r²SCAN with HSE06 band edges predicts that a NbPt2 contact to boron arsenide (110) (remark: this method failed its lab check) has an n-type SBH of 1.48 eV and a p-type SBH of 0.28 eV.

r²SCAN+rVV10 with HSE06 band edges predicts that orthorhombic lanthanum indate (100) with a bcc niobium(110) overlayer (remark: this method failed a lab check: a barrier's change between two metals on one substrate) has an n-type SBH of 0.20 eV and a p-type SBH of 4.15 eV.

r²SCAN with HSE06 band edges predicts that a Nb3Au2 contact to aluminum arsenide (001) (remark: this method failed its lab check) has an n-type SBH of 0.94 eV and a p-type SBH of 1.05 eV.

r²SCAN+rVV10 with HSE06 band edges predicts that Pnnm PtGe2(010) on P42/nmc Zn3P2(001) (remark: this method failed a lab check: a barrier's change between two metals on one substrate) has an n-type SBH of 0.98 eV and a p-type SBH of 0.19 eV.

r²SCAN with HSE06 band edges gives an osmium contact to zinc selenide (001) (remark: this method failed a lab check: a barrier's change between two contacts on one III–V crystal; this method failed a lab check: a barrier's change between two nitrides or other such compounds on Si or Ge) an n-type SBH of 1.64 eV and a p-type SBH of 0.65 eV.

r²SCAN with HSE06 band edges gives WIr3 on InGaAs2(110) (remark: this method failed its lab check) an n-type SBH of -0.35 eV and a p-type SBH of 0.87 eV.

r²SCAN+rVV10 with HSE06 band edges gives zircon-type hafnium silicate (110) with an orthorhombic nickel monosilicide (001) overlayer (remark: this method failed a lab check: a barrier's change between two metals on one substrate) an n-type SBH of 2.04 eV and a p-type SBH of 5.25 eV.

r²SCAN+rVV10 with HSE06 band edges predicts that a cobalt(0001) contact to arsenene monolayer (remark: this method failed a lab check: a barrier's change between two contacts, against spectra) has an n-type SBH of 0.746 eV and a p-type SBH of 1.359 eV.

r²SCAN+rVV10 with HSE06 band edges predicts that monoclinic niobium pentoxide (100) with a tetragonal pentaniobium trisilicide (101) overlayer (remark: this method failed a lab check: a barrier's change between two metals on one substrate) has an n-type SBH of 0.22 eV and a p-type SBH of 3.89 eV.

r²SCAN+rVV10 with HSE06 band edges predicts that P63/m Nb3Te4(10-10) on Fm-3m CdF2(110) (remark: this method failed a lab check: a barrier's change between two metals on one substrate) has an n-type SBH of 0.19 eV and a p-type SBH of 5.04 eV.

r²SCAN with hybrid band edges gives a-Hf0.5Nb0.5O1.37N0.59 on a gallium nitride substrate (remark: a learned potential made the glass; this method failed a lab check: barrier for electrons) a ΔE_c (barrier for electrons) of 0.369 eV.

r2SCAN meta-GGA predicts that Mg-for-Ga substitution at the Pd/GaAs interface, Pd(001) on GaAs(001) (1.56×10¹⁴ cm⁻²) (remark: the Fermi level reaches a band edge; an idealized interface; this method failed its lab check on Si and Ge) has a Schottky barrier height for electrons, φ_Bn of 0.92 eV and a Schottky barrier height to p-type material, φ_Bp of 0.04 eV.